{"compound": "MgBe2Te3", "space_group": "Cc, no. 9", "system": "substitutional Au on the Be site (site 1 of 2), substitution level 1/12", "method": "DFT (r2SCAN)", "substitution energy [eV]": 1.56}
{"compound": "Cd4SSe3", "space_group": "Amm2", "method": "DFT (LDA)", "calculated widest gap near the Fermi level [eV]": 0.368, "calculated gap between filled and empty levels [eV]": 0.368}
{"compound": "BaV3O8", "space_group": "P21/m, no. 11", "system": "substitutional Pd on the vanadium site (site 3 of 3), substitution level 1/12", "method": "DFT (r2SCAN)", "net spin moment of the cell [μB]": 3, "largest spin moment on one atom [μB]": 0.681}
{"compound": "AuIn", "space_group": "Cmcm, no. 63", "system": "(001) surface plane, 12.8-Å-thick slab", "method": "DFT (PBEsol)", "surface energy [J/m2]": 0.92}